DFT results

compound  space group  functional  calculated minimum direct energy gap [eV]
Cu2HgO4  I41/amd  DFT-LDA  0.727